Calculated properties

| compound | symmetry | theory | result |
|---|---|---|---|
| TlBiTe2 (thallium bismuth telluride) | R-3m, no. 166 | the study of doping limits (r2SCAN+rVV10, against HSE06's band edges) | n-type Fermi-level limit below E_C -0.11 eV; lowest Fermi level attainable by p-type doping, referenced to the VBM -0.23 eV |
| In2SbAs | I-42d, no. 122 | the study of doping limits (r2SCAN, against HSE06's band edges) | n-type Fermi-level limit below E_C -1.12 eV |
| Er3InS6 (erbium indium sulfide) | Cmc21, no. 36 | the study of doping limits (r2SCAN, against HSE06's band edges) | n-type Fermi-level limit below E_C 0.488 eV; lowest Fermi level attainable by p-type doping, referenced to the VBM 0.16 eV |
| LiAlTe2 (lithium aluminum telluride) | Pna21, no. 33 | the study of doping limits (r2SCAN, against HSE06's band edges) | n-type Fermi-level limit below E_C 0.85 eV; lowest Fermi level attainable by p-type doping, referenced to the VBM 0.35 eV; larger of the doping-limit offsets E_C − E_lim(n) and E_lim(p) − E_V 0.85 eV |
| α-ZnAl2S4 | - | the study of doping limits (r2SCAN+rVV10, against HSE06's band edges) | n-type Fermi-level limit below E_C 0.34 eV; lowest Fermi level attainable by p-type doping, referenced to the VBM 1.01 eV; larger of the doping-limit offsets E_C − E_lim(n) and E_lim(p) − E_V 1.01 eV |
| AgCd2AlTe4 (silver cadmium aluminum telluride) | I-42m, no. 121 | the study of doping limits (r2SCAN, against HSE06's band edges) | n-type Fermi-level limit below E_C 0.484 eV; lowest Fermi level attainable by p-type doping, referenced to the VBM 0.34 eV |
| InAl2P3 (indium aluminum phosphide) | Cc, no. 9 | the study of doping limits (r2SCAN, against HSE06's band edges) | n-type Fermi-level limit below E_C -0.49 eV; lowest Fermi level attainable by p-type doping, referenced to the VBM -0.10 eV; larger of the doping-limit offsets E_C − E_lim(n) and E_lim(p) − E_V -0.10 eV |
| BiSbS3 | Pnma | the study of doping limits (r2SCAN+rVV10, against HSE06's band edges) | n-type Fermi-level limit below E_C 0.08 eV; lowest Fermi level attainable by p-type doping, referenced to the VBM 0.49 eV |